DFT results

Within r2SCAN, orthorhombic ordered Al₀.₅In₀.₅P₀.₂₅As₀.₂₅Sb₀.₅ (Amm2) is found to have a formation energy of -0.33 eV/atom.